SnZnSe2 in Pmmn, orthorhombic
functional: rVV10
theoretical E_gap: 0.00 eV

SrCO3 in C2/m, on the lattice of BaCO3
functional: HSE06+BSE
lowest direct exciton binding energy: 1.840 eV
refractive index at λ = 589 nm from the Bethe–Salpeter equation: 1.694
measured: unstrained SrCO3 (Pnma): refractive index 1.61 (at 589 nm)

stannite BeCu2SnSe4 in I-42m
functional: PBEsol
cell volume per atom: 21.1 A^3/atom

Mg2CdZn3Te6 in P3m1
functional: PET-OMat-S (machine-learned potential)
cell volume per atom: 32.3 A^3/atom

BaSrTlTaO6 in F-43m, cubic
functional: r2SCAN+D3(BJ)-ATM
remark: doubtful
directionally averaged hole effective mass (harmonic mean): 0.621 m0

Sc4SiSe3 in I4/mmm, tetragonal, uniaxial strain ∥ [100]: +2%
functional: PET-OMAD-S (machine-learned potential)
E_strain: 4.647 meV per atom
uniaxial stress (+ tensile, − compressive): 3.636 GPa

AgCd2GaS4 in I-42m
functional: PET-OMat-S (machine-learned potential)
G_VRH: 18.62 GPa
isotropic Young's modulus in the Voigt–Reuss–Hill (VRH) scheme: 50.25 GPa
C11: 71.49 GPa
C12: 49.78 GPa
C13: 47.31 GPa
C33: 68.46 GPa

InGa4AlSb6 in P3m1, -4.5% uniaxial strain along [11-20]
functional: MACE-MPA-0 (machine-learned potential)
E_strain: 13.18 meV per atom
uniaxial stress (+ tensile, − compressive): -3.040 GPa

ScZrCu2Ga2 in P-6m2, hexagonal
functional: r2SCAN+D3(BJ)+SOC
density of states N(E) averaged over approximately E_F ± 0.2 eV: 0.680 states/eV per atom

InAl3P4 in Amm2, orthorhombic, under 6 GPa pressure
functional: PBEsol
remark: without LO-TO splitting
highest-frequency Γ mode without LO–TO splitting: 470 cm-1

Ba2CoGe in Cm, monoclinic
functional: HSEsol
remark: doubtful
largest single-site spin moment (m_max): 2.003 Bohr magnetons

NaHgI3 in C2/m
functional: r2SCAN+SOC
directionally averaged hole effective mass (harmonic mean): 0.592 m0